Compound; Case; Method; Remark; Highest Γ-point phonon frequency [cm⁻¹]
alpha-OSn; +1.5% equibiaxial strain in (001); r2SCAN+rVV10; without LO-TO splitting; 452